Calculated properties

Li1 Se2 Y1 in R-3m, rhombohedral, zirconium-on-yttrium substitution (Zr(Y)), doped with 25% zirconium by r²SCAN → lattice constant a 3.990 Å, lattice constant c 19.43 Å, mean distance from the doped site to its 6 nearest neighbours 2.762 Å, change in volume per atom -3.285 %
Li1 Sb1 Zn1(11-20) surface in P6_3mc, hexagonal, 6.5-Å-thick slab by PET-OMAD-S (machine-learned potential) → surface energy 0.51 J/m²
Ge3 Mg1 Mn6 Sn3 in P-6m2, hexagonal by GGA-PBEsol → magnetic moment 0.97 μB per atom
Al4 As2 P1 Sb1(010) surface in Cm, monoclinic, 10.2-Å-thick slab by DFT-LDA → electron affinity 4.79 eV
cinnabar-type HgSe(10-10) surface, 9.8-Å-thick slab by GGA-PBEsol → calculated band gap 0.98 eV; vs measured: bulk HgSe (F-43m): band gap = 0.0 eV (zero-gap material)
Mg3 O4 Zn1 in P4/mmm, tetragonal, neutral oxygen vacancy (V(O)) (site 3 of 3), biaxial ε_∥ = +1.6% on (001), 32 atoms/cell by PBE0@PBE → calculated widest gap near the Fermi level 3.561 eV, calculated gap between filled and empty levels 3.561 eV
rorisite (CaFCl) in P4/nmm, tetragonal by r²SCAN → bulk modulus 56 GPa
F4 Li2 Mn1 in Cmmm, orthorhombic, neutral manganese vacancy (V(Mn)), 28-atom supercell by GGA-PBEsol → mean outward shift of the defect site's first shell of neighbours 0.232 Å, largest shift of a host atom 0.329 Å
Ba1 Bi1 Cl8 La1 in C2, monoclinic by GGA-PBEsol (remark: doubtful: the cell and its end members may not have kept one structure) → energy of mixing from BaLa2Cl8 and BaBi2Cl8 in the C2/m structure 1.491 meV/atom
Fe5 Ni2 in C2/m, monoclinic by PET-OMat-S (machine-learned potential) (remark: without LO-TO splitting) → highest zone-center phonon 303 cm⁻¹
Ni1 Pt1 Si2 in Pmc2_1, orthorhombic by GGA-PBE → formation energy -0.59 eV per atom
La1 O3 Y1(11-20) surface in P3m1, trigonal, 7.6-Å-thick slab by HSE06@PBE → calculated band gap 4.28 eV
YIn3N4 in Pm-3m, Ge substituting for N (next to 6 In), 1 in 16 by SCAN → density of states within about 0.4 eV of the Fermi level 0.209 states/eV per atom
C54 TiSi2(010) surface, 10.2-Å-thick slab by DFT-LDA → work function 4.64 eV; vs measured: TiSi2 (Fddd): work function = 3.95 eV
Ta1 W1(010) surface in Cmmm, orthorhombic, 18.5-Å-thick slab by GGA-PBEsol (remark: doubtful: it includes the strain energy of another functional's geometry) → surface energy 3.01 J/m²
Pd1 Pt3 Si2 in C222, orthorhombic by GGA-PBE → lattice constant a 5.627 Å, lattice constant b 5.978 Å, lattice constant c 5.621 Å